Calculated properties

Crystal & Symmetry & Case & Method & Remark & Result \\
\hline
rhombohedral Ag$_{3}$Au$_{3}$Pb$_{2}$ & R3m, #160 & - & LAK & - & DOS within ~0.2 eV of E$_{F}$ 0.262 states/eV per atom \\
trigonal GaAlNSb & P3m1, #156 & - & PBE & - & DOS within ~0.2 eV of E$_{F}$ 0.271 states/eV per atom \\
Pb2TiMoO6 & P4/mmm & on the lattice of Ba2TiMoO6 & PBEsol & - & DOS within ~0.2 eV of E$_{F}$ 0.300 states/eV per atom \\
orthorhombic IrTe$_{2}$ & Pnnm, #58 & - & SCAN & - & DOS within ~0.2 eV of E$_{F}$ 0.756 states/eV per atom \\
rhombohedral Co$_{2}$Te$_{3}$ & R$\bar{3}$, #148 & - & PBE & - & DOS within ~0.2 eV of E$_{F}$ 0.703 states/eV per atom; degree of spin polarisation around E$_{F}$ -26.41 %; largest local spin magnetic moment μ$_{spin}$ 0.814 μB \\
B2 PtTi & Pm-3m & - & WC & - & DOS within ~0.2 eV of E$_{F}$ 1.380 states/eV per atom; average band velocity magnitude at E$_{F}$ 4.007 10⁵ m/s \\
hexagonal FeNbS$_{4}$ & P$\bar{6}$m2, #187 & without spin polarization & LDA & - & DOS within ~0.2 eV of E$_{F}$ 0.886 states/eV per atom \\
monoclinic Ag$_{3}$In$_{3}$GaSb & Pm, #6 & - & r2SCAN & - & DOS within ~0.2 eV of E$_{F}$ 0.326 states/eV per atom \\
trigonal LiGaSSe & P3m1, #156 & +2% isotropic strain within the (0001) plane & LDA (VWN) & - & DOS within ~0.2 eV of E$_{F}$ 0.180 states/eV per atom \\
monoclinic TiTa$_{2}$W$_{3}$ & P2/m, #10 & - & PBE & - & DOS within ~0.2 eV of E$_{F}$ 0.997 states/eV per atom \\
TiCuAl & I4mm & on the lattice of NiCuAl & r2SCAN & - & DOS within ~0.2 eV of E$_{F}$ 0.639 states/eV per atom; average band velocity magnitude at E$_{F}$ 3.155 10⁵ m/s \\
tetragonal Ba$_{2}$MnNiO$_{6}$ & P4/mmm, #123 & - & PBEsol & - & DOS within ~0.2 eV of E$_{F}$ 0.980 states/eV per atom; degree of spin polarisation around E$_{F}$ 3.84 %; largest local spin magnetic moment μ$_{spin}$ 2.125 μB \\
GeIn$_{2}$STe$_{3}$ & - & isolated sheet, lattice parameters set to GeAs$_{2}$STe$_{3}$ values & LDA & - & DOS within ~0.2 eV of E$_{F}$ 0.292 states/eV per atom \\
L10 PtPd & - & +1.5% isotropic strain within the (001) plane & LDA & - & DOS within ~0.2 eV of E$_{F}$ 1.881 states/eV per atom; average band velocity magnitude at E$_{F}$ 3.249 10⁵ m/s \\
tetragonal Au$_{2}$In & I4/mmm, #139 & lattice parameters set to Au$_{2}$Al values & rev-vdW-DF2 & - & DOS within ~0.2 eV of E$_{F}$ 0.238 states/eV per atom; average band velocity magnitude at E$_{F}$ 12.30 10⁵ m/s \\
Sb & Pm-3m & at 4 GPa & LDA & doubtful & DOS within ~0.2 eV of E$_{F}$ 0.439 states/eV per atom \\
B1 HfN & - & +3% isotropic strain within the (001) plane & SCAN & - & DOS within ~0.2 eV of E$_{F}$ 0.298 states/eV per atom; average band velocity magnitude at E$_{F}$ 10.89 10⁵ m/s; total energy per atom referenced to zero strain 40.88 meV atom⁻¹; avg. in-plane stress (+ = tension) 17.40 GPa \\
tetragonal Nb$_{4}$N$_{3}$ & - & - & LDA & - & DOS within ~0.2 eV of E$_{F}$ 0.405 states/eV per atom \\
cubic WSe$_{3}$ & Pm$\bar{3}$m, #221 & - & LDA & - & DOS within ~0.2 eV of E$_{F}$ 0.697 states/eV per atom; average band velocity magnitude at E$_{F}$ 5.942 10⁵ m/s \\
A15 V$_{3}$Al & - & ferromagnetic order & PBEsol & - & DOS within ~0.2 eV of E$_{F}$ 1.953 states/eV per atom; largest local spin magnetic moment μ$_{spin}$ 0.000 μB; degree of spin polarisation around E$_{F}$ -1.57 % \\
B2 IrAl & Pm-3m & - & LDA+SOC & doubtful & DOS within ~0.2 eV of E$_{F}$ 0.240 states/eV per atom \\
cubic Ir$_{3}$Pt & Pm$\bar{3}$m, #221 & lattice parameters set to Ni$_{3}$Pt values & WC & - & DOS within ~0.2 eV of E$_{F}$ 0.813 states/eV per atom; average band velocity magnitude at E$_{F}$ 6.427 10⁵ m/s \\
SnSiSb2 & R3m & - & PBE+D3(BJ) & - & DOS within ~0.2 eV of E$_{F}$ 0.177 states/eV per atom; average band velocity magnitude at E$_{F}$ 4.034 10⁵ m/s \\
Mg2AuCu3 & R-3m & +1.5% biaxial strain in the (0001) plane & PBE & - & DOS within ~0.2 eV of E$_{F}$ 0.426 states/eV per atom; total energy per atom referenced to zero strain 3.454 meV atom⁻¹; avg. in-plane stress (+ = tension) 2.353 GPa \\